Task: estimate the ωB97M-V/SMD//B3LYP-D4 with 12 explicit outer waters and a learned potential's vibrations result for the aqueous conversion of [Y(C4H3O6)(H2O)5] (square antiprismatic, singlet, ligand bound by 1 alcohol O and 2 carboxyl O, protonated at alcohol O) to [Y(C4H3O6)(H2O)5] (dodecahedral, singlet, ligand bound by 1 alcohol O and 2 carboxyl O, protonated at alcohol O) (ligand, in any protonation state: L-tartrate) (remark: not checked against measurements; unsure by about 10 kJ/mol).
Answer: standard-state Gibbs free energy change (25 °C) 2.0 kJ/mol

Task: estimate the RPBE-D3//r2SCAN+rVV10 result for aminated m-HfO2(001) (3.8 bridging NH2, 3.8 bridging OH per nm²) with adsorbed XeF2 (coverage 0.95 per nm², reacted: split into Xe (unbound) and 2 × F (on Hf), 2 Xe-F bonds opened) (remark: not checked against measurements; the surface is metastable, as it has a lower form; other products may be lower).
Answer: adsorption energy of the reacted state relative to the gas-phase molecule (negative if exothermic) -3.04 eV

Q: What does HSE06 on r2SCAN geometries give for a Zn atom (bonded to 5 O; to 4 O without the defect; 3.25 Å from the defect) at an O vacancy with one H 2.3 Å away (charge -1; as H on metal; the missing O was bonded to 1 In and 2 Ga; the metals nearest to the vacant site are Ga at 1.5 Å, Zn at 1.6 Å, Zn at 2.3 Å, Ga at 2.5 Å and Ga at 3.0 Å) in amorphous InGaZnO4 (remark: such values missed their lab check; a learned potential made the glass; metals trap two of the electrons, and in HSE06 such forms are almost never as stable as charge +1)?
A: The ⁶⁷Zn NQCC (C_Q) is 15.9 MHz.

Q: What does transition-state theory with Eckart tunneling on r2SCAN-D4//ωB97X-D3(BJ) give for the bimolecular gas-phase exchange ScBr3 + SiH2I2 → ScBr2I + SiH2BrI (remark: not checked against measurements)?
A: The log10(k∞/cm³ molecule⁻¹ s⁻¹) at 100 °C is -17.2, the log10(k∞/cm³ molecule⁻¹ s⁻¹) at 200 °C is -16.8, the log10(k∞/cm³ molecule⁻¹ s⁻¹) at 300 °C is -16.5 and the log10(k∞/cm³ molecule⁻¹ s⁻¹) at 400 °C is -16.3.

Task: estimate the rev-vdW-DF2 result for a subsurface S interstitial at the Rh(211) stepped surface (S: 1.4 at./nm², strongest-binding site ≤ 2.15 Å deep) (remark: a host atom moved far off its site).
Answer: maximum host-atom displacement 1.49 Å and host-lattice strain energy 2.72 eV

Q: What does r2SCAN give for interstitial H near the interface of HfO2/SiO2 on Si(110) (0.6 Å into the Si from interface 1, the upper (110) face of Si against SiO2, bonded to 1 Si at charge +1, bonded to 1 Si at charge -1) (remark: one site in one model; one charge is only metastable; the same calculation in HSE06 missed its lab check)?
A: The thermodynamic transition level ε(+1/0) relative to the Si valence band maximum is 0.95 eV.

Q: What does rev-vdW-DF2 give for the surface reaction N2H4* → NH2NH* + H* over Ru(0001) at a chd coverage of 1.3 per nm² (1.59 nm² cell, chd: 1,3-cyclohexadiene) (remark: this method missed its lab check on clean surfaces' barriers; the search may have missed a lower arrangement of the layer; any barrier to entering the layer is left out)?
A: The TS energy vs. gas-phase reactant is -0.60 eV.

Task: estimate the LAK on r2SCAN geometries result for an In atom (bonded to 4 O and 1 H; to 5 O without the defect; 1.86 Å from the defect) at an O vacancy holding two H (charge 0; as two H on metals; the missing O was bonded to 1 In, 2 Ga and 1 Zn; nearest metals Ga at 1.7 Å, Zn at 1.8 Å, In at 2.2 Å, Ga at 3.1 Å and In at 3.7 Å) in amorphous indium gallium zinc oxide with an atomic ratio of In:Ga:Zn = 2:1:1 (remark: such values missed their lab check, which had only other elements; a learned potential made the glass).
Answer: QCC C_Q for In-115 217 MHz

Q: What does PBE0-D3(BJ)/SMD//B3LYP-D4 give for aqueous-phase scission of the silicon–oxygen bond in Si(OH)2F-OSiH3 (a molecular model for SiO2) by the F⁻ ion (4 additional explicit H₂O, etchant at 1 mol L⁻¹, associative reaction path) (remark: this method missed its lab check)?
A: The maximum Gibbs energy rise from the reactants or any minimum to a later transition state at 25 °C is 64.8 kJ/mol and the log10 of the Eyring rate constant per bond (s⁻¹) at 25 °C and 1 M etchant is 1.4.

Task: estimate the r2SCAN ΔSCF on r2SCAN+rVV10 geometries result for a C atom (in C8H24N4Ta; bonded to 3 H and N; one of 8 alike) of the adsorbed product of the step O-H* + Ta(NMe2)5 → O-Ta(NMe2)4* + HNMe2 on hydroxylated wurtzite ZnO(0001), with 5.6 bridging OH per nm² (coverage 0.92 per nm²) (remark: not checked against measurements; the slab has an unscreened polarization field; the product may have lower forms).
Answer: carbon 1s core-level binding-energy shift relative to C bonded to 3 H and N in gaseous Ta[N(CH3)2]5 -2.38 eV, initial-state part of the C 1s shift (relative to C bonded to 3 H and N in gaseous Ta(NMe2)5) -1.32 eV and final-state (screening) part of the C 1s shift (relative to C bonded to 3 H and N in gaseous Ta(NMe2)5) -1.06 eV

Q: What does PBEsol give for the tetragonal polymorph of ZrO2 (P42/nmc) with 3.12% of its cation sites taken by Sr and 3.12% by Mo (fully relaxed Zr30SrMoO64 supercell, one special quasi-random structure) (remark: the same calculation in r2SCAN+rVV10 missed its lab check)?
A: The ΔE vs. Pca2_1 is 1.9 meV per formula unit.

Task: estimate the r2SCAN result for interstitial C in TiB2 (P6/mmm) (another low site, C next to 2 B and 3 Ti, 1.61 Å from the nearest ideal B site).
Answer: d_min(C-B) 1.58 Å and d_min(C-Ti) 1.91 Å